Simulation summary

We ran r2SCAN+SOC on monoclinic Ti-Mo compound TiMo [No. 12] and found that its D(E) averaged from about 0.2 eV below to about 0.2 eV above EF is 1.208 states/eV per atom. When RuPd3Ge4 [Pm] (+3% biaxial strain in the (001) plane) is calculated with DFT-PBEsol, the D(E) averaged from about 0.2 eV below to about 0.2 eV above EF is 0.416 states/eV per atom, the ΔE vs. the undeformed cell is 17.41 meV/atom and the mean in-plane stress σ∥ (positive = tensile) is 5.777 GPa. We ran WC on cubic Pd-In compound PdIn [No. 221] (+3% (111) biaxial strain) and found that its D(E) averaged from about 0.2 eV below to about 0.2 eV above EF is 0.380 states/eV per atom. When monoclinic Ag-Au-In compound Ag2Au3In [No. 5] is calculated with optPBE-vdW, the D(E) averaged from about 0.2 eV below to about 0.2 eV above EF is 0.332 states/eV per atom. When tetragonal Hf-Ag-In compound Hf4AgIn3 [No. 139] (+1% (100) biaxial strain) is calculated with mBEEF, the D(E) averaged from about 0.2 eV below to about 0.2 eV above EF is 0.726 states/eV per atom. When rhombohedral Co-Ag-Al compound CoAgAl5 [No. 160] is calculated with DFT-PBEsol (remark: doubtful: two programs disagree under PBEsol), the D(E) averaged from about 0.2 eV below to about 0.2 eV above EF is 0.449 states/eV per atom and the maximum spin magnetic moment on a single atom is 0.525 μ_B. When 1T-titanium(IV) selenide [No. 164] (at 4 GPa, starting from the octahedral 1T phase) is calculated with r2SCAN+D3(BJ), the D(E) averaged from about 0.2 eV below to about 0.2 eV above EF is 0.254 states/eV per atom, the average Fermi velocity is 3.866 10⁵ m/s and the H − H(R-3m) is -79.72 meV/atom. When cubic Ag (elemental silver) [No. 225] (+0.75% (111) biaxial strain) is calculated with MS-PBEl, the D(E) averaged from about 0.2 eV below to about 0.2 eV above EF is 0.264 states/eV per atom and the average Fermi velocity is 14.30 10⁵ m/s. We ran DFT-PBEsol on tetragonal Mn-Zn compound MnZn [No. 123] and found that its D(E) averaged from about 0.2 eV below to about 0.2 eV above EF is 0.714 states/eV per atom, its average Fermi velocity is 4.037 10⁵ m/s, its spin polarization around the Fermi energy is -40.93 % and its maximum spin magnetic moment on a single atom is 2.719 μ_B. As measured, Mn0.50Zn0.50 (alloy, β1, CsCl type, Pm-3m) has an ordered moment of 3.4 μB (for Mn, canted, total Mn moment, neutron diffraction). We ran DFT-HSE06 on SrRuO3 [P63mc] and found that its D(E) averaged from about 0.2 eV below to about 0.2 eV above EF is 0.448 states/eV per atom. When InTe2 [P-3m1] (+1% biaxial strain in the (10-10) plane) is calculated with r2SCAN+SOC, the D(E) averaged from about 0.2 eV below to about 0.2 eV above EF is 0.565 states/eV per atom and the average Fermi velocity is 6.715 10⁵ m/s. When cubic Pd-Sn compound Pd7Sn [No. 225] is calculated with DFT-r2SCAN, the D(E) averaged from about 0.2 eV below to about 0.2 eV above EF is 1.124 states/eV per atom. When trigonal iron cobalt silicide (Fe3Co4Si2) [No. 164] is calculated with DFT-HSE06, the D(E) averaged from about 0.2 eV below to about 0.2 eV above EF is 0.170 states/eV per atom, the spin polarization around the Fermi energy is 18.04 % and the maximum spin magnetic moment on a single atom is 3.313 μ_B. When monoclinic Au-Ag compound AuAg [No. 11] is calculated with PBEsol+SOC, the D(E) averaged from about 0.2 eV below to about 0.2 eV above EF is 0.265 states/eV per atom. When CuPt-ordered In2AsSb (at p = 2 GPa) is calculated with DFT-HSE06, the D(E) averaged from about 0.2 eV below to about 0.2 eV above EF is 0.012 states/eV per atom. We ran DFT-r2SCAN on rhombohedral Bi1 C3 Ti4 [No. 166] and found that its D(E) averaged from about 0.2 eV below to about 0.2 eV above EF is 0.677 states/eV per atom. When Ta2W3 [R-3m] is calculated with vdW-DF-cx, the D(E) averaged from about 0.2 eV below to about 0.2 eV above EF is 0.504 states/eV per atom. When tetragonal Ni-Cu-Zn compound Ni4Cu3Zn [No. 139] (-1.6% (100) biaxial strain) is calculated with WC (remark: doubtful: the average over energy may be far from the value at the Fermi level itself, and can even change the other way), the D(E) averaged from about 0.2 eV below to about 0.2 eV above EF is 1.203 states/eV per atom. We ran r2SCAN+rVV10 on CoGeO2 [Cm] (on the lattice of MnGeO2) and found that its D(E) averaged from about 0.2 eV below to about 0.2 eV above EF is 0.926 states/eV per atom and its maximum spin magnetic moment on a single atom is 2.457 μ_B. We ran DFT-PBEsol on trigonal Mg-Pd-In compound Mg3Pd4In2 [No. 164] and found that its D(E) averaged from about 0.2 eV below to about 0.2 eV above EF is 0.353 states/eV per atom. When tetragonal V-Nb-Ir compound V2NbIr3 [No. 123] is calculated with DFT-PBEsol, the D(E) averaged from about 0.2 eV below to about 0.2 eV above EF is 1.007 states/eV per atom, the G_VRH is 128.6 GPa, the Hill-averaged Young's modulus is 336.6 GPa, the c11 is 512.1 GPa, the c12 is 143.4 GPa and the c13 is 221.6 GPa. When rhombohedral scandium indium sulfide (Sc2InS) [No. 166] ([1-100] axis strained uniaxially by -1.5%) is calculated with MS0, the D(E) averaged from about 0.2 eV below to about 0.2 eV above EF is 0.472 states/eV per atom and the average Fermi velocity is 4.269 10⁵ m/s. When orthorhombic Cu-Co compound CuCo5 [No. 65] is calculated with DFT-r2SCAN, the D(E) averaged from about 0.2 eV below to about 0.2 eV above EF is 0.669 states/eV per atom, the spin polarization around the Fermi energy is -61.10 %, the G_VRH is 82.76 GPa, the Hill-averaged Young's modulus is 218.2 GPa, the maximum spin magnetic moment on a single atom is 1.991 μ_B and the VRH Poisson's ratio is 0.318. We ran DFT-PBEsol on orthorhombic Cd5 S3 Se2 [No. 71] (+1.5% [001]/[100] shear strain) and found that its D(E) averaged from about 0.2 eV below to about 0.2 eV above EF is 0.203 states/eV per atom, its ΔE vs. the undeformed cell is 0.626 meV/atom and its σ_shear is 0.662 GPa.